Compound; Space group; Method; Result
Rb3Mn6As5; P4mm; r²SCAN+rVV10; "maximum local moment m_max 3.97 μ_B; net magnetization 0.00 T; magnitude of the spin polarization at the Fermi level 0.0 %; energy gain of the FM state over the most stable alternative spin configuration -321.3 meV per magnetic atom"
RbPdCrF6; F-43m; r²SCAN+U; "maximum local moment m_max 2.48 μ_B; net magnetization 0.42 T; energy gain of the FM state over the most stable alternative spin configuration 22 meV per magnetic atom"
Li2Fe3Ni9Si4P3; P-6; r2SCAN; "maximum local moment m_max 2.28 μ_B; net magnetization 0.30 T; magnitude of the spin polarization at the Fermi level 1 %; energy gain of the FM state over the most stable alternative spin configuration 14.6 meV per magnetic atom"
SrO4; I4/mmm; PBE; "maximum local moment m_max 0.32 μ_B; net magnetization 0.29 T; magnitude of the spin polarization at the Fermi level 100 %; energy gain of the FM state over the most stable alternative spin configuration 9 meV per magnetic atom"
Sr3Co2O5(OH)2; P-1; r²SCAN+rVV10; "maximum local moment m_max 2.63 μ_B; net magnetization 0.00 T"
KLuMnSe3; Cmcm; r²SCAN+rVV10; "maximum local moment m_max 4.08 μ_B; net magnetization 0.00 T; energy gain of the FM state over the most stable alternative spin configuration -87 meV per magnetic atom"
Li2VF4; Imma; r²SCAN+U; "maximum local moment m_max 2.23 μ_B; net magnetization 0.00 T; energy gain of the FM state over the most stable alternative spin configuration -55.4 meV per magnetic atom"
Rb2Mn5Te6; Imm2; PBE; "maximum local moment m_max 3.97 μ_B; net magnetization 0.00 T; energy gain of the FM state over the most stable alternative spin configuration -373 meV per magnetic atom"
CrHS2; I4_1md; PBE; "maximum local moment m_max 2.67 μ_B; net magnetization 0.53 T; energy gain of the FM state over the most stable alternative spin configuration 13 meV per magnetic atom"
LiCrGeS4; Imma; r2SCAN; "maximum local moment m_max 2.72 μ_B; net magnetization 0.00 T; energy gain of the FM state over the most stable alternative spin configuration -15 meV per magnetic atom"
PtVCl6; R-3; r²SCAN+U; "maximum local moment m_max 2.28 μ_B; net magnetization 0.00 T; energy gain of the FM state over the most stable alternative spin configuration -26 meV per magnetic atom"
Ca3Fe2O6; I4/mmm; r2SCAN; "maximum local moment m_max 3.54 μ_B; net magnetization 0.00 T; energy gain of the FM state over the most stable alternative spin configuration -290 meV per magnetic atom"